First-principles data

crystal, symmetry, case, theory, result
GdFeNi2Cu2, "Cmmm, no. 65", -, "phonons alone in PBEsol, with the spins held in order, at 300 K", "resistivity due to electron-phonon scattering at 300 K 15.87 μΩ·cm; electronic mean free path ℓ (300 K, phonon scattering only) 11.3 nm"
LuYAl6, P4/mmm, spin-orbit: if heavy, "the Boltzmann equation for a metal (on r2SCAN's electron-phonon coupling, with PBEsol's spin-orbit correction)", "resistivity due to electron-phonon scattering at 300 K 8.14 μΩ·cm; electrical resistivity due to phonon scattering at 300 K in the direction of highest conductivity (r²SCAN plus any spin-orbit coupling correction) 8.08 μΩ·cm; r2SCAN electrical resistivity anisotropy ratio (max/min, including any SOC correction) 1.02; electronic mean free path ℓ at T = 300 K from r²SCAN, with any spin–orbit coupling correction included 18.2 nm; τ_Drude (300 K, r2SCAN, SOC-corrected where applicable) 16.9 fs; ρ(300 K) for 8 nm × 8 nm wire (r2SCAN, SOC-corrected where applicable) 28.6 μΩ·cm"
Ni8Cu, I4/mmm, -, "phonons alone in PBEsol, with the spins held in order, at 300 K", "resistivity due to electron-phonon scattering at 300 K 2.22 μΩ·cm; electronic mean free path ℓ (300 K, phonon scattering only) 64.1 nm"
LiCo2, "Fd-3m, no. 227", -, "phonons alone in PBEsol, with the spins held in order, at 300 K", "resistivity due to electron-phonon scattering at 300 K 16.47 μΩ·cm; electronic mean free path ℓ (300 K, phonon scattering only) 9.0 nm"